Computed values

Calculations on the etch step (*O)SiF3 + COF2(g) → *OCOF + SiF4(g) (COF2 breaking the last Si-O back bond; once the site has reacted with 2 HF) on OH-terminated amorphous SiO2 (4.1 OH nm⁻²) (at the Si that starts bonded to F at 1.56, F at 1.57, F at 1.57 and O at 1.60 Å, whose 1.60 Å bond breaks, 1.45 nm² cell) with rev-vdW-DF2//r2SCAN+rVV10 (remark: r2SCAN+rVV10 missed its lab check on barriers; one patch of a glass that a learned potential made; one site of one small amorphous model; the surface is metastable, as it has a lower form) yield an E_a (from the adsorbed state) of 1.63 eV, a transition-state energy minus the sum of the isolated reactant energies of 1.23 eV, an E(TS) − E(adsorbed products) of 1.68 eV and an effective barrier (largest energy rise from an earlier to a later state along the pathway, including desorption) of 1.63 eV.

Calculations on the etch step (*Si)SiH(OH)2 + H2O(g) → *SiH + SiH(OH)3(g) (H2O breaking the last Si-Si back bond) on Si(111), with one H on each top Si atom (1.15 nm² cell) with ωB97M-V//r2SCAN+rVV10 (remark: r2SCAN+rVV10 missed its lab check on barriers) yield an E_a from the adsorbed state of 1.33 eV, a relative energy of the transition state, with the separated reactants as zero of 0.94 eV and a reverse reaction barrier with the products still adsorbed of 2.09 eV.

With r2SCAN+rVV10, we obtain for the reaction N-H* + SiH3(NSi2H6) → N-SiH3* + disilazane (first ligand exchange) on NH2/NH-terminated β-Si3N4(0001) (6.0 NH2 nm⁻², 6.0 NH nm⁻²) (1.50 nm² cell) (remark: this method missed its lab check on barriers; a higher saddle may lie on the way; a lower path may exist) an E_a from the adsorbed state of 0.99 eV, a ΔE‡ measured from the infinitely separated reactants of 0.51 eV, a reverse activation barrier measured from the adsorbed final state of 1.08 eV and an overall reaction barrier, maximum energy rise from any state to a subsequent state, including product desorption of 0.99 eV.

With HSE06-D3(BJ)//r2SCAN+rVV10, we obtain for the reaction Ge2H6(g) + Cl* → GeH3* + GeH3Cl(g) (exchange with a surface group; the two bonds swap partners) at a surface Ge atom next to Si on Cl-covered Si(001)-2×1 (2.36 nm² cell) (remark: not checked against measurements; a lower path may exist) an E_a from the adsorbed state of 2.10 eV, a ΔE‡ measured from the infinitely separated reactants of 1.79 eV and a reverse activation barrier measured from the adsorbed final state of 2.14 eV.